{"formula": "amorphous InGaZnO4 (cooled at 3 K/ps)", "case": "O atom (bonded to 2 In, 1 Ga and 1 Zn; 2.72 Å from the defect) at an O vacancy (charge +2; the missing O was bonded to 1 In, 2 Ga and 1 Zn; nearest metals In at 2.2 Å, Zn at 2.4 Å, Ga at 2.5 Å, Ga at 2.8 Å and In at 3.1 Å)", "xc": "r2SCAN", "remark": "not checked against measurements; a learned potential made the glass; without the cell's charged background, about 0.2 eV higher per unit of positive charge; with the core hole its sign may differ", "initial-state O 1s core-level shift (CLS) from the mean O binding energy in the defect-free film [eV]": 0.55, "O 1s binding energy shift without final-state effects, relative to the same atom in the absence of the defect [eV]": 0.42}
{"formula": "gas-phase dissociative ionization e⁻ + InEt(hmds) → InEt + hmds⁺ (rearranged) + 2 e⁻", "case": "hmds: bis(trimethylsilyl)amido", "xc": "B2GP-PLYP-D3(BJ)//ωB97X-D3(BJ)", "remark": "not checked against measurements", "thermodynamic threshold (T = 0 K) [eV]": 7.75}